crystal, symmetry, case, method, remark, result
a-In–Ga–Zn–O with cation ratio In:Ga:Zn = 1:1:4, -, "Ga atom (bonded to 4 O; 3.46 Å from the defect) at interstitial H (charge -1; as H on metal; nearest metals Ga at 1.6 Å, In at 2.2 Å, Zn at 2.5 Å, In at 3.4 Å and Ga at 3.5 Å)", r2SCAN, such values missed their lab check; a learned potential made the glass; usually not the lowest form at this charge; includes a lasting rearrangement of the glass, ⁷¹Ga QCC (C_Q) 12.9 MHz; electric-field-gradient (EFG) asymmetry η 0.58
interstitial O in amorphous In-Ga-Zn oxide (In:Ga:Zn = 1:2:1), -, "at a site where it rests at charge 0 as a peroxide ion, with O bonded to Ga at 1.89 Å, Zn at 2.09 Å, and O bonded to Zn at 2.03 Å, In at 2.16 Å, Fermi level at the conduction band minimum, against ½O2", HISS, "a learned potential made the glass; not checked against measurements, and a related check on crystals missed; a single hole may be bound too weakly; one site in one model; a lower form of another sort isn't counted", E^f (q = -1) 0.24 eV
β-Si3N4(0001) with 6.0 NH2 and 6.0 NH per nm², -, "reaction N-TaCl4* + NH3 → N-TaCl3(NH2)* + HCl (co-reactant's ligand exchange; following N-H* + TaCl5 → N-TaCl4* + HCl; the grafted Ta is bonded to one N of the surface; one surface proton has also moved), 1.50 nm² cell", RPBE//r²SCAN+rVV10, not checked against measurements, "precursor-state adsorption energy before reaction (negative = bound) -0.39 eV; energy of reaction from isolated reactants to isolated products, at the best site identified 0.84 eV"
the gas-phase dissociative ionization e⁻ + MoF2Cl4 → MoF2Cl3 + Cl⁺ + 2 e⁻, -, -, r²SCAN-D4//ωB97X-D3(BJ), not checked against measurements, minimum energy thermochemically required for the reaction at 0 K 14.93 eV
Li5Ni3N3, P-62m, "single-crystalline, (11-20) top surface, in-plane current with I ⟂ [0001], specularity parameter p = 0 at all surfaces", r²SCAN + a Boltzmann size-effect model, not checked against measurements; its bulk resistivity comes from a calculation that missed its lab check, "ρ(295 K) of a square wire, w = h = 5 nm 855 uOhm cm; ρ(295 K) of a square wire, w = h = 10 nm 445 uOhm cm; ρ(295 K) of a square wire, w = h = 20 nm 240 uOhm cm"
4H-SiC, P63mc, "Si on C's site next to interstitial H, 4H polytype, charge +1, Cs symmetry, local vibrational mode: the highest of 3, mainly a stretch of Si-H", RPBE at r²SCAN's lattice, -, ν_harm 2080 cm-1
LaPt5, P6/mmm, r2SCAN structure, r²SCAN + Boltzmann transport with a constant relaxation time, this method missed its lab check on Hall coefficients for a constant mean free path; so anisotropic that a polycrystal's value can lie far from the mean, "low-field Hall coefficient R0 for H ∥ a at T = 295 K 0.453 ×10⁻¹⁰ m³/C; low-field ordinary RH (295 K, H ∥ c) 3.11 ×10⁻¹⁰ m³/C; direction-averaged ordinary low-field Hall coefficient RH at 295 K (negative for electrons) 1.34 ×10⁻¹⁰ m³/C"
gaseous Hf(MeCp)Me(OMe), -, name: methoxo(methyl)(methylcyclopentadienyl)hafnium, PBE0-D3(BJ)//ωB97X-D3(BJ), not checked against measurements; more diffuse functions might bind the anion more, adiabatic electron affinity Eea 0.13 eV; VDE of the anion 0.15 eV
bare TiO2 anatase (101) surface, -, "surface O atom (bonded to O and 3 Ti; 0.5 Å below the adsorbate-free surface's top heavy atom; one of 2 alike) beside reacted F2 (split into 2 × F (on Ti)), 0.86 nm⁻² coverage", r²SCAN on r²SCAN+rVV10 geometries, "other products may be lower; less sure, as electrons probably drifted into a level that the hole pulls down", "net Bader charge of the core-ionized oxygen atom, core-hole charge included -0.37 e"
gas-phase dissociation Si(OH)2(OEt) → Si(OH)(OEt) + OH, -, -, ωB97M-V//ωB97X-D3(BJ), not checked against measurements, energy required to break the bond at T = 0 K 3.21 eV
"e + ZrO(OH) → OH + ZrO+ + 2e (dissociative ionization, gas phase)", -, -, B2GP-PLYP-D3(BJ)//ωB97X-D3(BJ), not checked against measurements, minimum energy thermochemically required for the reaction at 0 K 11.93 eV
"amorphous Si2N2O with 1.7 NH2, 3.4 OH and 3.4 NH per nm²", -, "reaction N-H* + PCl3 → N-PCl2* + HCl, 1.18 nm² cell, gas at 10 Pa", transition-state theory on optB88-vdW//r²SCAN+rVV10, r2SCAN+rVV10 missed its lab check on sticking probabilities; its edge-sharing tetrahedra may be unusually reactive; one patch of a glass that a learned potential made; the saddle covers only part of the step; the slab has a lower form, "Arrhenius Ea of the reaction from the adsorbed state at 250 °C 0.91 eV; log10(k/s⁻¹) from the adsorbed state at 250 °C 2.3; base-10 logarithm of the reactive sticking coefficient, 250 °C -8.5"